Simulation summary

compound, symmetry, theory, result
monoclinic KRaTaS4 (potassium radium tantalum sulfide), P2_1/m, r²SCAN+rVV10, hole mass (along b) 0.74 m_e; hole mass (at 7° from [10−1]) 2.3 m_e; hole mass (at 6° from [101]) 13 m_e
tetragonal CdSiN2, I-42d, r2SCAN, hole mass (in the ab plane) 1.1 m_e; hole mass (along c) 1.4 m_e
monoclinic US2I2, C2/m, r²SCAN+rVV10, hole mass (at 4° from a) 23 m_e; hole mass (at 4° from the normal to the ab plane) 45 m_e
monoclinic Nd2(CN2)S2, C2/m, r2SCAN, hole mass (at 7° from a) 1.2 m_e; hole mass (along b) 1.8 m_e; hole mass (at 7° from the normal to the ab plane) 1.9 m_e
2H-CrS2, -, r²SCAN+rVV10, hole mass (in the ab plane) 4.5 m_e; hole mass (along c) 5.0 m_e
C4H9NO2S, P-1, r²SCAN+rVV10, hole mass (at 7° from the normal to the bc plane) 1.5 m_e; hole mass (along b) 7.6 m_e
triclinic Bi2O3 (bismuth oxide), P1, r2SCAN, hole mass (at 3° from [1−11]) 2.4 m_e; hole mass (at 12° from [11−1]) 5.9 m_e; hole mass (at 14° from [1−1−1]) 11 m_e
monoclinic SnSbS2Cl, P2_1/m, r²SCAN+rVV10, hole mass (along b) 0.18 m_e; hole mass (at 15° from c) 1.8 m_e; hole mass (at 15° from the normal to the bc plane) 4.2 m_e
KAgHgSe2, C2/m, r²SCAN+rVV10, hole mass (along b) 0.14 m_e; hole mass (at 2° from the normal to the bc plane) 2.5 m_e; hole mass (at 2° from c) 15 m_e
TlMnBr2Cl, P4/mmm, r²SCAN+U+rVV10, hole mass (in the ab plane) 1.4 m_e; hole mass (along c) 3.1 m_e
monoclinic Sr2In2O5 (strontium indium oxide), C2/m, r2SCAN, hole mass (at 3° from c) 0.95 m_e; hole mass (along b) 2.3 m_e; hole mass (at 3° from the normal to the bc plane) 7.2 m_e
orthorhombic Ba2SnS3F2, Pnma, r2SCAN, hole mass (along c) 1.2 m_e; hole mass (along a) 1.4 m_e; hole mass (along b) 16 m_e